{"compound": "AgPdS4V2", "space_group": "P-3m1", "method": "hybrid DFT (HSE06)", "computed band gap [eV]": 0.00}
{"compound": "AuCZr3", "space_group": "Cmcm", "system": "neutral antisite gold on the zirconium sublattice (14-fold site), 30-atom supercell, elemental reference states", "method": "hybrid DFT (HSE06)", "remark": "doubtful: it includes the strain energy of another functional's geometry", "formation energy [eV]": 2.50}
{"compound": "CoCu3Ni", "space_group": "R3m", "system": "(11-20) surface, d_slab = 5.0 Å", "method": "HISS", "magnetic moment [μB per atom]": 0.59}
{"compound": "Ag8In3", "space_group": "C2/m", "method": "OFR2", "remark": "doubtful: it includes the strain energy of another functional's geometry", "formation energy [eV per atom]": -0.05}
{"compound": "CMg2NZr4", "space_group": "P-3m1", "system": "neutral magnesium interstitial, 32-site supercell", "method": "DFT (PBEsol)", "density of states within about 0.4 eV of the Fermi level [states/eV per atom]": 0.635}
{"compound": "F4PdZn", "space_group": "I-4", "system": "bromine incorporated on the fluorine sublattice, 1/16 substitution", "method": "HLE17", "remark": "doubtful", "computed widest gap near the Fermi level [eV]": 2.601}
{"compound": "SrEuAg2Cu2Ge4", "space_group": "C222", "method": "DFT (PBEsol)", "mean distance from Eu to its 16 nearest neighbours [Å]": 3.314}
{"compound": "AgAuCa4N2", "space_group": "Pm", "system": "neutral vacant calcium site (site 1 of 4), 32-atom supercell, elemental reference states", "method": "DFT (r2SCAN)", "remark": "doubtful", "formation energy [eV]": 4.23}